Simulation summary

Task: estimate the harmonic transition-state theory on RPBE//rev-vdW-DF2 result for the reaction Al(CH3CH(CH2)CH3)3* → Al(CH3CH(CH2)CH3)2* + CH3CH(CH2)CH3* on Al-terminated θ-CuAl2(001) (remark: no saddle, as the path falls straight to the products; the reactant is unbound in this method, so this means little).
Answer: log10 of the rate constant of the forward reaction in s⁻¹ at 200 °C 7.0, log10 of the rate constant of the forward reaction in s⁻¹ at 300 °C 7.9 and log10 of the rate constant of the forward reaction in s⁻¹ at 400 °C 8.5

Q: What does HSE06 on r2SCAN geometries give for a Ga atom (neighbours O at 1.86, 1.92, 1.92, 2.04 and 2.13 Å; nearest metal Ga at 3.01 Å; 4.83 Å from the defect) at an O vacancy with two H 2.3 and 2.4 Å away (charge +1; as H2; the missing O was bonded to 3 Ga; the metals nearest to the vacant site are Ga at 1.7 Å, Ga at 2.6 Å, Ga at 2.8 Å, Ga at 2.9 Å and Ga at 3.4 Å) in amorphous Ga-Zn oxide (Ga:Zn = 5:1) (remark: not checked against measurements; a learned potential made the glass; this method's Ga and In couplings were 30 to 70% too small in two measured radicals; the isotropic part lacks core polarization; this form is never the stable one in HSE06)?
A: The isotropic average Tr(A)/3 of the ⁶⁹Ga hyperfine tensor is 60.2 MHz, the smallest-magnitude principal value of the ⁶⁹Ga hyperfine tensor is 58.2 MHz, the intermediate-magnitude principal component of the gallium-69 hyperfine interaction is 58.4 MHz and the largest-magnitude principal component of the gallium-69 hyperfine interaction is 64.1 MHz.

Task: estimate the HSE06 result for a Si vacancy with added 2 H near the interface of Si3N4 on Si(001) (1.2 Å into the Si from interface 1) (remark: one site in one model; includes a wider rearrangement of the stack; the carrier is trapped on other atoms nearby; not checked against measurements).
Answer: binding energy (positive if bound) relative to 2 separate atoms of interstitial H 8.5 Å into the Si (Fermi level at mid-gap of Si) 4.58 eV and binding energy (positive if bound) relative to 2 separate atoms of interstitial H 8.5 Å into the Si (Fermi level at the CBM of Si) 3.96 eV

Task: estimate the r2SCAN on r2SCAN+rVV10 geometries result for an M-phase (P21/c) HfO₂ (111) film with 6 layers of metal ions and vacuum on both sides (clean surfaces, 1 substitutional Si for Hf in a 49 Å² lateral cell, dopants in the second cation layer) (remark: not checked against measurements).
Answer: solution energy with α-cristobalite consumed and monoclinic HfO₂ released 1.629 eV per Si and dopant-induced shift in the vacuum-level step ΔE_vac (dopant side minus far side) -0.03 eV

Q: What does ωB97M-V/SMD//B3LYP-D4 give for the cleavage of the Ge–O bond by H₃PO₄ in water for the Ge(OH)₃-OSiH₃ cluster model of oxidized SiGe (1 supplementary explicit water, [etchant] 1 mol/L, associative route offered as an alternative to the lowest one found) (remark: this method missed its lab check)?
A: The overall free-energy barrier ΔG‡ (25 °C, largest climb from the reactants or any earlier minimum) is 48.3 kJ/mol.

Q: What does vdW-DF2 give for aniline on the bare ZrN(100) surface (adsorbed as the whole molecule, 0.73 per square nanometre) (remark: the same calculation in r2SCAN+rVV10 missed its lab check)?
A: The ΔE_ads (negative means binding) is -1.18 eV.

Q: What does harmonic transition-state theory on RPBE//rev-vdW-DF2 give for the reaction Ta(NH3)Cp(CO)* → Ta(NH3)(Cp)* + CO* on N-terminated ε-TaN(10-11)?
A: The log10 of the rate constant of the forward reaction in s⁻¹ at 200 °C is 4.3, the log10 of the rate constant of the forward reaction in s⁻¹ at 300 °C is 5.8, the log10 of the rate constant of the forward reaction in s⁻¹ at 400 °C is 6.8 and the lg(k_rev/s⁻¹) at 300 °C, site-normalised, unit coverages is 13.1.

Q: What does HSE06 give for the La_Al–La_Al pair in α-Al₂O₃ (charge -1, spin 1/2, about C1 symmetry, nucleus: O with 4 Al at 1.87 to 2.04 Å, 3.04 Å from the atom with the most spin)?
A: The ¹⁷O HFC principal value Aii (lowest in magnitude) is -17.5 MHz, the ¹⁷O principal hyperfine coupling constant (middle by magnitude) is -17.6 MHz, the ¹⁷O A-tensor eigenvalue of largest magnitude is -20.2 MHz and the core contribution to the ¹⁷O Fermi contact term is 0.26 MHz.

Q: What does HSE06 on r2SCAN geometries give for an O atom (bonded to 1 In, 1 Ga and 1 Zn; 3.87 Å from the defect) at interstitial H (charge -1; as H on metal; nearest metals In at 1.8 Å, In at 1.9 Å, In at 3.1 Å, In at 3.3 Å and Ga at 3.4 Å) in a-InGaZnO (In:Ga:Zn = 3:1:1) (remark: such values missed their lab check; a learned potential made the glass; usually not the lowest form at this charge)?
A: The ¹⁷O quadrupolar coupling constant C_Q is 4.63 MHz.

Task: estimate the PBEsol result for antipolar orthorhombic (Pbca) Hf0.75Zr0.25O2 with Sr on 3.12% of the cation sites and compensating vacancies on 1.56% of the O sites (stress-free, one quasi-random Hf23Zr8SrO63 cell) (remark: not checked against measurements).
Answer: shortest cell edge in the pseudocubic setting 5.004 Å, second-longest pseudocubic lattice parameter 5.080 Å and pseudocubic long-axis length 5.240 Å

Q: What does PBEsol on r2SCAN geometries give for an Ir_Nb center in NbN (space group P-6m2) (element-rich limits at μi = μi(pure element) or where a vacancy formation energy reaches zero, other compounds neglected) (remark: not checked against measurements)?
A: The solution energy of Ir under Nb-rich conditions, relative to bulk Ir is 4.59 eV and the solution energy of Ir under N-rich conditions, relative to bulk Ir is 1.93 eV.

Q: What does r2SCAN give for Sn diffusion along the coincidence interface of Cu(111) with N-terminated WC-type TaN(0001) (surface cell ratio 4:3, misorientation 30°, ε1 = -0.6% and ε2 = -0.6% in TaN) (remark: this method missed its lab check; an idealized interface)?
A: The substitutional tin energy relative to the most stable tin state there is 0.00 eV and the energy of the Sn_Cu–V_Cu pair relative to the most stable Sn state there is 0.01 eV.